- Ru(0001), with a full layer of H in fcc hollows, O atom (bonded to N) of intact adsorbed NO, coverage 0.99 per nm²: r²SCAN ΔSCF on r²SCAN+rVV10 geometries (remark: a bond of the surface opens) binding energy E_b of the oxygen 1s level with respect to the Fermi energy after calibration to one experimental line 530.44 eV
- amorphous MoO3 with 4.1 OH per nm² (a model of molybdenum's native oxide), full inhibitor layer of aniline (bound by aniline + OH* → C6H6N* + H2O), 1.46 nm² cell, 2.7 molecules per nm²: r²SCAN+rVV10 (remark: one patch of a glass that a learned potential made; this layer may not form) slab E_HOMO (vacuum level = 0) -5.26 eV, lowest unoccupied level of the slab relative to vacuum -4.60 eV
- compacted SiO2 glass, reaction Si-O + H2O → Si-OH + H-O of one molecule with one Si-O bond, attack at the Si of one SiO4 unit, 1.61 Å bond taken as typical, leaving O shared by 2 Si with a bridging angle of 143°: transition-state theory on r²SCAN+rVV10 (remark: not checked against measurements; the glass is a bond-switching model; other bonds change too; no tunnelling or back reaction) log10 of the rate in s⁻¹, normalized per bond, at the equilibrium gas loading for 1 bar and 400 °C -7.5, log10 of the rate in s⁻¹, normalized per bond, at the equilibrium gas loading for 1 bar and 900 °C -2.2
- distrontium nitride (Sr2N) (space group R-3m), r2SCAN-relaxed structure: LAK (remark: without dispersion, so weakly bound layers or chains may lie too far apart) average Fermi velocity 5.33 ×10⁵ m/s